DFT results

crystal  symmetry  system  functional  remark  result
a-Si3N4 with 4.3 NH2/nm² and 4.3 NH/nm²  -  reaction N-H* + Ru(EtCp)2 → N-Ru(EtCp)* + EtCpH (Ru(EtCp)2 = bis(ethylcyclopentadienyl)ruthenium) at a full inhibitor layer of benzotriazole (bound by benzotriazole + NH2* → C6H4N3* + NH3; 3.4 per nm²), less one molecule per cell,, 1.16 nm² cell, gas at 10 Pa  transition-state theory on r2SCAN+rVV10  not checked against measurements; its edge-sharing tetrahedra may be unusually reactive; one patch of a glass that a learned potential made; the slab has a lower form; with estimated vibrations  decadic logarithm of the rate constant for release of the gaseous product from the surface in s⁻¹ at 250 °C 11.0; log10 of the fraction of impinging molecules that react at 250 °C -23.7
ScAl7N8  Cm, no. 8  Cr_Al center, an ordered alloy, on the 2a site with 4 N neighbours at a mean 1.91 Å  DD-RSH-CAM  this method missed its lab check  lowest stable defect charge state -2 e
gaseous WO2(NMe2)2  -  name: bis(dimethylamido)dioxotungsten  binary-encounter-Bethe (BEB) theory on Hartree-Fock orbitals with an ωB97M-V threshold  not checked against measurements; Hartree-Fock's electronic state may differ from DFT's  Maxwellian EII rate coefficient at kT_e = 2 eV 4.1e-16 m³/s; Maxwellian EII rate coefficient at kT_e = 3 eV 3.2e-15 m³/s; Maxwellian EII rate coefficient at kT_e = 5 eV 2.2e-14 m³/s; Maxwellian EII rate coefficient at kT_e = 10 eV 1.3e-13 m³/s
a free-standing (-111) film of 6 cation layers cut from monoclinic (P21/c) Hf0.5Zr0.5O2  -  Hf and Zr in alternate planes, bare, doped with 1 Si for Hf per 44 Å² cell, dopants in the outermost cation layer  one-shot HSE06 on r2SCAN+rVV10 orbitals and geometries  the same calculation in r2SCAN+rVV10 missed its lab check  segregation energy, E(Si at this site) − E(Si at slab center) -1.178 eV per Si
amorphous InGaZnO4 (cooled at 3 K/ps)  -  H atom (neighbours Zn at 1.74 Å (which has 4 O), In at 2.45 Å (5 O); nearest O at 2.28 and 2.50 Å) with the most spin in its sphere at interstitial H (charge 0; as H on metal; nearest metals Zn at 1.7 Å, In at 2.4 Å, Ga at 2.5 Å, Ga at 2.6 Å and In at 3.0 Å)  r2SCAN  a learned potential made the glass; this form is never the stable one in HSE06  l = 0 component of the spin population in the atom's PAW augmentation sphere 0.249 electrons
RuSi  Pm-3m  F trapped at a vacancy of Si, F next to 8 Ru and 6 Si, including the vacancy's formation, F taken from HF with release of H2, removed Si referred to the pure element  r2SCAN  not checked against measurements  solution energy E_sol excluding zero-point energy 2.62 eV; dissolution energy including zero-point vibrational energy 2.54 eV
an adlayer of CN on Al-terminated θ-CuAl2(001)  -  1.46 nm² cell  optB88-vdW//rev-vdW-DF2  not checked against measurements; the surface itself rearranges; may be far too high, as forms that rebuild the surface were set aside  integral formation energy per adsorbate at 9.6 nm⁻² coverage, vs. CH4(g), NH3(g) and H2(g) 2.22 eV
a 2-atom Ru cluster on Si(100)-(2×1), with one F on each dimer atom  -  lowest form found, including any reaction with the surface  PBEsol  the same calculation in r2SCAN+rVV10 missed its lab check; an atom lies within the surface; it reacts with the surface, and a lower structure may well be missing  energy released per atom when isolated adatoms aggregate into the cluster (positive if exothermic) 0.16 eV; energy per atom above the bulk-metal reference 1.23 eV; binding energy per atom relative to free atoms (positive = bound) 6.54 eV
cubic SrTiO3  -  B_Sr center, with the pure elements as reservoirs  r2SCAN with HSE06 band edges  not checked against measurements  formation energy for E_F in the middle of the band gap 2.55 eV; stable charge state q at midgap E_F 1 e
β2(2×4) reconstruction of otherwise bare GaAs(001)  -  reaction CH3* → CH3(g) (desorption of a radical) at a surface Ga atom at the trench's edge, a neighbouring As bears nothing, 2.55 nm² cell  HSE06-D3(BJ)//r2SCAN+rVV10  not checked against measurements  desorption reaction energy 1.69 eV
CH2C* dissociation into CH2* and C* on Ru(0001)  -  -  optB88-vdW//rev-vdW-DF2  not checked against measurements  reaction energy with each species adsorbed separately 0.28 eV
Al  Fm-3m, no. 225  substitutional Te solute on the Al site at a coherent (111) twin boundary, relative to its site in the bulk  r2SCAN (VASP)  not checked against measurements  site energy ΔE in a hexagonal (ABA) stacking environment, 0.0 Å from the central plane of the planar defect -0.129 eV; E_site at d = 2.3 Å from the fault center (cubic layer) -0.039 eV; E_site at d = 4.6 Å from the fault center (cubic layer) -0.020 eV; E_site at d = 6.9 Å from the fault center (cubic layer) -0.014 eV
the gas-phase dissociation GeH2Me → GeH2 + CH3  -  -  r2SCAN-D4//ωB97X-D3(BJ)  not checked against measurements  0 K bond dissociation energy 2.19 eV
tBuOH adsorbed on bare Rh(111)  -  coverage 1.01 per nm², intact  vdW-DF2  -  shortest bond length between an O atom of the adsorbate and an Rh atom of the surface 2.38 angstrom
reaction CH2CCHCCH* + O* → CHCCHCCH* + OH* on the Mo(110) surface  -  -  harmonic transition-state theory on rev-vdW-DF2  this method missed its lab check on barriers  log10 of the forward rate constant in s⁻¹ at 200 °C, per site at unit coverages 0.7; log10 of the forward rate constant in s⁻¹ at 300 °C, per site at unit coverages 2.9; log10 of the forward rate constant in s⁻¹ at 400 °C, per site at unit coverages 4.4; log10 of the reverse rate constant in s⁻¹ at 300 °C, per site at unit coverages 6.4
HfO2  P21/c, no. 14  baddeleyite structure, axes a < b < c, β = 100°, in tension along [100], other stresses relaxed  r2SCAN  -  transverse strain perpendicular to the loading direction and to [010] at 1% tensile strain -0.1 %; transverse strain perpendicular to the loading direction and to [010] at 2.5% tensile strain -0.3 %; transverse strain perpendicular to the loading direction and to [010] at 5% tensile strain -0.8 %; transverse strain perpendicular to the loading direction and to [010] at 7.5% tensile strain -1.4 %; transverse strain perpendicular to the loading direction and to [010] at 8.8% tensile strain -1.7 %; transverse strain perpendicular to the loading direction and to [010] at 10% tensile strain -2.1 %